Computed values

hydroxylated ZnO(10-10) surface of wurtzite with 3.0 terminal OH, 3.0 bridging OH and 3.0 H2O molecules per nm², C atom (in C2H5S; bonded to 2 H, C and S) of reacted EtSH (split into C2H5S (on Zn) and H2O (with OH from the slab, with no bond to the surface)), coverage 0.75 per nm² by PBEsol ΔSCF on r2SCAN+rVV10 geometries (remark: its lab check passed, but had no case like this; other products may be lower) => C 1s binding energy (referenced to the vacuum level of the adsorbate-free surface, calibrated to one measured line) 289.67 eV
uncovered (111) face of iridium, C atom (bonded to 2 H, N and C; one of 2 alike) of intact adsorbed HNEt2, coverage 0.98 per nm² by r2SCAN ΔSCF on r2SCAN+rVV10 geometries (remark: its lab check passed, but had no case like this) => C 1s binding energy (referenced to the Fermi level, calibrated to one measured line) 285.35 eV
bare zinc-blende ZnS(110), C atom (bonded to H and 2 C) of intact adsorbed acetylacetone (enol), coverage 0.82 per nm² by HSE06 ΔSCF on r2SCAN+rVV10 geometries (remark: its lab check passed, but had no case like this; less sure, as electrons probably drifted into a level that the hole pulls down) => C 1s binding energy (referenced to the vacuum level of the adsorbate-free surface, calibrated to one measured line) 290.66 eV
clean monoclinic HfO2(001) surface, C atom (bonded to 2 H, C and Ga; one of 2 alike) of intact adsorbed GaEt3, coverage 0.95 per nm² by PBEsol ΔSCF on r2SCAN+rVV10 geometries (remark: its lab check passed, but had no case like this; the surface is metastable, as it has a lower form) => C 1s binding energy (referenced to the vacuum level of the adsorbate-free surface, calibrated to one measured line) 288.98 eV
uncovered (111) face of nickel, C atom (in C2H5Zn; bonded to 3 H and C) of the adsorbed product of the step ZnEt2 → ZnEt* + Et*, coverage 1.20 per nm² by r2SCAN ΔSCF on r2SCAN+rVV10 geometries (remark: its lab check passed, but had no case like this; the product may have lower forms; the hole is probably overscreened in this small cell; a charge-transfer final state, so the main line may lie higher) => C 1s binding energy (referenced to the Fermi level, calibrated to one measured line) 284.28 eV
bare alpha-Al2O3 (0001), C atom (bonded to 3 H and C; C-C 1.52 Å; one of 8 alike) of intact adsorbed Ta(NtBu)(NEt2)3, coverage 0.73 per nm² by PBEsol ΔSCF on r2SCAN+rVV10 geometries (remark: its lab check passed, but had no case like this; partly dissociated, with a bond stretched by over 18%) => C 1s binding energy (referenced to the vacuum level of the adsorbate-free surface, calibrated to one measured line) 289.80 eV
bare β-Si3N4(0001), C atom (bonded to 2 F and C, and to Si of the surface) of intact adsorbed hexafluorobutadiene, coverage 0.67 per nm² by r2SCAN ΔSCF on r2SCAN+rVV10 geometries (remark: its lab check passed, but had no case like this; the surface is metastable, as it has a lower form; at best metastable, as a reacted form is lower) => C 1s binding energy (referenced to the vacuum level of the adsorbate-free surface, calibrated to one measured line) 294.21 eV
AlN(10-10) fully covered with Al-OH and N-H groups (one OH per top Al, one H per top N), C atom (bonded to 3 H and Ga; one of 3 alike) of intact adsorbed GaMe3, coverage 1.08 per nm² by PBEsol ΔSCF on r2SCAN+rVV10 geometries (remark: its lab check passed, but had no case like this; the surface is metastable, as it has a lower form) => C 1s binding energy (referenced to the vacuum level of the adsorbate-free surface, calibrated to one measured line) 287.94 eV
amorphous SiO2 terminated with 2.1 OSiMe3 and 2.1 OH per nm², surface C atom (bonded to 3 H, and to C of the adsorbate; 0.1 Å below the adsorbate-free surface's top heavy atom) beside reacted acetylacetone (enol) (turned into C6H11O2 (with CH3 from the slab, on Si)), coverage 0.69 per nm² by HSE06 ΔSCF on r2SCAN+rVV10 geometries (remark: its lab check passed, but had no case like this; one small patch, and a learned potential made the glass; the surface is metastable, as it has a lower form; other products may be lower) => C 1s binding energy (referenced to the vacuum level of the adsorbate-free surface, calibrated to one measured line) 289.47 eV
hydroxylated β-Ga2O3(010), with 5.8 terminal OH and 5.8 bridging OH per nm², C atom (in C11H25HfN3; bonded to 3 H and N; C-N 1.47 Å) of reacted HfCp(NMe2)3 (turned into C11H25HfN3 (with H2 from the slab, on O)), coverage 0.73 per nm² by PBEsol ΔSCF on r2SCAN+rVV10 geometries (remark: its lab check passed, but had no case like this; other products may be lower) => C 1s binding energy (referenced to the vacuum level of the adsorbate-free surface, calibrated to one measured line) 291.60 eV
Ru(0001) with a quarter monolayer of atomic oxygen adsorbed at hcp hollows in a (2×2) arrangement, C atom (bonded to 3 H and Pt; C-Pt 2.14 Å) of intact adsorbed Pt(MeCp)Me3, coverage 0.99 per nm² by PBEsol ΔSCF on r2SCAN+rVV10 geometries (remark: its lab check passed, but had no case like this; partly dissociated, with a bond stretched by over 18%) => C 1s binding energy (referenced to the Fermi level, calibrated to one measured line) 283.41 eV
clean bixbyite In2O3(111) surface, C atom (bonded to 3 F and C; one of 2 alike) of intact adsorbed hexafluoroacetylacetone (enol), coverage 0.56 per nm² by r2SCAN ΔSCF on r2SCAN+rVV10 geometries (remark: its lab check passed, but had no case like this) => C 1s binding energy (referenced to the vacuum level of the adsorbate-free surface, calibrated to one measured line) 296.97 eV
bare Pnma-NiSi(010) (shortest cell edge along b), C atom (bonded to 2 H, C and S) of intact adsorbed BuSH, coverage 0.89 per nm² by PBEsol ΔSCF on r2SCAN+rVV10 geometries (remark: its lab check passed, but had no case like this; the thin slab distorts; the surface is metastable, as it has a lower form; at best metastable, as a reacted form is lower) => C 1s binding energy (referenced to the Fermi level, calibrated to one measured line) 285.37 eV
OH/H-terminated Si(100)-(2×1) (one of each per dimer, all OH on the same side of the dimer row), C atom (in a molecule with no bond to the surface; bonded to 2 H and 2 C; one of 4 alike) of intact adsorbed HexSH, coverage 0.85 per nm² by r2SCAN ΔSCF on r2SCAN+rVV10 geometries (remark: its lab check passed, but had no case like this; the surface is metastable, as it has a lower form) => C 1s binding energy (referenced to the vacuum level of the adsorbate-free surface, calibrated to one measured line) 289.17 eV
Si0.5Ge0.5(100)-(2×1), with one Cl on each dimer atom, C atom (in C2H5; bonded to 2 H and C, and to Si of the surface) of reacted AlEt3 (split into C4H10AlCl (with Cl from the slab, with no bond to the surface) and C2H5 (on Si)), coverage 0.82 per nm² by PBEsol ΔSCF on r2SCAN+rVV10 geometries (remark: its lab check passed, but had no case like this; one random arrangement of the alloy; other products may be lower) => C 1s binding energy (referenced to the vacuum level of the adsorbate-free surface, calibrated to one measured line) 289.30 eV
clean Cu2O(111), C atom (in CH3O3S; bonded to 3 H and S) of reacted MeSO3H (split into CH3O3S (on Cu) and H (on O)), coverage 0.81 per nm² by HSE06 ΔSCF on r2SCAN+rVV10 geometries (remark: its lab check passed, but had no case like this; another termination may be more stable; the surface is metastable, as it has a lower form; includes a rearrangement of the slab; other products may be lower; less sure, as electrons probably drifted into a level that the hole pulls down) => C 1s binding energy (referenced to the vacuum level of the adsorbate-free surface, calibrated to one measured line) 290.97 eV
uncovered (110) face of molybdenum, C atom (bonded to H, 2 C and Ru, and to Mo of the surface) of intact adsorbed (2,4-dimethylpentadienyl)(ethylcyclopentadienyl)ruthenium, coverage 0.89 per nm² by PBEsol ΔSCF on r2SCAN+rVV10 geometries (remark: its lab check passed, but had no case like this; partly dissociated, with a bond stretched by over 18%) => C 1s binding energy (referenced to the Fermi level, calibrated to one measured line) 284.89 eV
bare Co(0001), C atom (bonded to 3 H and Al) of intact adsorbed AlMe2Cl, coverage 1.19 per nm² by RPBE ΔSCF on r2SCAN+rVV10 geometries (remark: its lab check passed, but had no case like this; partly dissociated, with a bond stretched by over 18%; at best metastable, as a reacted form is lower; the hole is probably overscreened in this small cell) => C 1s binding energy (referenced to the Fermi level, calibrated to one measured line) 283.61 eV
bare monoclinic ZrO2(-111), C atom (bonded to 2 H, C and Al, and to Zr of the surface) of intact adsorbed AlEt3, coverage 0.75 per nm² by PBEsol ΔSCF on r2SCAN+rVV10 geometries (remark: its lab check passed, but had no case like this) => C 1s binding energy (referenced to the vacuum level of the adsorbate-free surface, calibrated to one measured line) 288.72 eV
clean TiN(100), C atom (in C4H12NSi; bonded to 3 H and C; one of 2 alike) of the adsorbed product of the step SiH2(NEt2)2 → SiH2(NEt2)* + NEt2*, coverage 0.86 per nm² by PBEsol ΔSCF on r2SCAN+rVV10 geometries (remark: its lab check passed, but had no case like this; the program warned about the relaxation's electronic state; the product may have lower forms; the hole is probably overscreened in this small cell) => C 1s binding energy (referenced to the Fermi level, calibrated to one measured line) 286.05 eV
clean cubic TaN(100) in a distorted geometry, C atom (in CH3; bonded to 3 H, and to Ta of the surface) of reacted CH3F (split into CH3 (on Ta) and F (on Ta)), coverage 0.65 per nm² by RPBE ΔSCF on r2SCAN+rVV10 geometries (remark: its lab check passed, but had no case like this; the thin slab distorts; the surface is metastable, as it has a lower form; the slab is probably too thin, so it may be 0.4 eV off; other products may be lower) => C 1s binding energy (referenced to the Fermi level, calibrated to one measured line) 283.18 eV
bare W(110), C atom (bonded to 3 H and C) of intact adsorbed Pt(MeCp)Me3, coverage 0.88 per nm² by RPBE ΔSCF on r2SCAN+rVV10 geometries (remark: its lab check passed, but had no case like this; partly dissociated, with a bond stretched by over 18%; at best metastable, as a reacted form is lower) => C 1s binding energy (referenced to the Fermi level, calibrated to one measured line) 284.83 eV
uncovered (0001) face of titanium, C atom (in C2H3O; bonded to O and C, and to 3 Ti of the surface) of reacted acetic acid (split into C2H3O (on Ti) and OH (on Ti)), coverage 0.84 per nm² by r2SCAN ΔSCF on r2SCAN+rVV10 geometries (remark: its lab check passed, but had no case like this; other products may be lower) => C 1s binding energy (referenced to the Fermi level, calibrated to one measured line) 284.36 eV
bare diamond(100), with symmetric dimers (2×1), surface C atom (bonded to 3 C, and to S of the adsorbate; 0.1 Å above the adsorbate-free surface's top heavy atom) beside reacted EtSH (split into C2H5S (on C) and H (on C)), coverage 0.99 per nm² by r2SCAN ΔSCF on r2SCAN+rVV10 geometries (remark: its lab check passed, but had no case like this; other products may be lower) => C 1s binding energy (referenced to the vacuum level of the adsorbate-free surface, calibrated to one measured line) 291.05 eV, ΔBE(C 1s) vs. the substrate peak 0.10 eV, C 1s XPS shift due to initial-state effects, measured from the substrate's own peak 0.28 eV, relaxation contribution to the C 1s chemical shift with respect to the substrate peak -0.18 eV
amorphous InGaZnO4 surface with OH at an areal density of 6.9 nm⁻², C atom (in C6H17HfN2O; bonded to 3 H and N; C-N 1.45 Å) of the adsorbed product of the step O-Hf(NEtMe)3* + H2O → O-Hf(NEtMe)2(OH)* + HNEtMe (earlier: Hf(NEtMe)4 binds at O-H and loses NEtMe as HNEtMe), coverage 0.86 per nm² by PBEsol ΔSCF on r2SCAN+rVV10 geometries (remark: its lab check passed, but had no case like this; one small patch, and a learned potential made the glass; the surface is metastable, as it has a lower form; the product may have lower forms) => C 1s binding energy (referenced to the vacuum level of the adsorbate-free surface, calibrated to one measured line) 289.80 eV
uncovered (111) face of copper, C atom (in C2H5; bonded to 2 H and C, and to 2 Cu of the surface) of the adsorbed product of the step ZnEt* → Zn* + Et* (earlier: ZnEt2 dissociates at its bond to Et), coverage 1.14 per nm² by r2SCAN ΔSCF on r2SCAN+rVV10 geometries (remark: its lab check passed, but had no case like this; the product may have lower forms) => C 1s binding energy (referenced to the Fermi level, calibrated to one measured line) 283.48 eV
uncovered (111) face of palladium, C atom (bonded to O and Mo, and to 2 Pd of the surface) of intact adsorbed Mo(CO)6, coverage 0.95 per nm² by RPBE ΔSCF on r2SCAN+rVV10 geometries (remark: its lab check passed, but had no case like this; at best metastable, as a reacted form is lower) => C 1s binding energy (referenced to the Fermi level, calibrated to one measured line) 285.40 eV
uncovered (111) face of platinum, C atom (in C9H15Pt; bonded to 2 H and C, and to Pt of the surface) of the adsorbed product of the step Pt(MeCp)Me3 → C9H15Pt* + H* (Pt(MeCp)Me3 dissociates at a C-H bond of the ring's methyl), coverage 0.94 per nm² by RPBE ΔSCF on r2SCAN+rVV10 geometries (remark: its lab check passed, but had no case like this; the program warned about the relaxation's electronic state; the product may have lower forms) => C 1s binding energy (referenced to the Fermi level, calibrated to one measured line) 283.89 eV
hydroxyl-covered anatase TiO2(001) with a terminal OH density of 4.7 × 10¹⁴ cm⁻², C atom (in C8H25N4Ti; bonded to 3 H and N; one of 8 alike) of reacted Ti(NMe2)4 (turned into C8H25N4Ti (with H from the slab, on O)), coverage 0.78 per nm² by PBEsol ΔSCF on r2SCAN+rVV10 geometries (remark: its lab check passed, but had no case like this; the real surface's full reconstruction is left out; other products may be lower) => C 1s binding energy (referenced to the vacuum level of the adsorbate-free surface, calibrated to one measured line) 291.18 eV
clean RuAl(110), C atom (bonded to 2 C, and to Ru of the surface) of intact adsorbed dicobalt hexacarbonyl tert-butylacetylene, coverage 1.00 per nm² by r2SCAN ΔSCF on r2SCAN+rVV10 geometries (remark: its lab check passed, but had no case like this; partly dissociated, with a bond stretched by over 18%; at best metastable, as a reacted form is lower) => C 1s binding energy (referenced to the Fermi level, calibrated to one measured line) 283.74 eV
bare Al(111), C atom (in C4H10Ga; bonded to 3 H and C; one of 2 alike) of reacted GaEt3 (split into C4H10Ga (on Al) and C2H5 (on Al)), coverage 0.91 per nm² by r2SCAN ΔSCF on r2SCAN+rVV10 geometries (remark: its lab check passed, but had no case like this; other products may be lower) => C 1s binding energy (referenced to the Fermi level, calibrated to one measured line) 284.70 eV